Lu24Cu23GeO72 [P-1, #2] by r²SCAN+U → atomic volume 10.8 Å^3/atom
Cu2HgGeTeS3 [Cm, #8] by r²SCAN+rVV10 → atomic volume 21.6 Å^3/atom
LiSr2Pt4Si3 [P-4m2, #115] by DFT (r2SCAN) → atomic volume 18.3 Å^3/atom
RuRh8 [I4/mmm] by DFT (r2SCAN) → atomic volume 13.7 Å^3/atom